When Br trapped at a vacancy of Al in CoAl [Pm-3m] (Br next to 8 Co and 6 Al) is calculated with r²SCAN (remark: run without spin, though r2SCAN would give the crystal moments), the energy quantum of the softest of the three localised bromine vibrations with the host held fixed is 12 meV, the Br LVM energy (middle of 3 modes, fixed host) is 12 meV and the highest Br vibrational frequency ħω in the rigid-lattice approximation is 12 meV.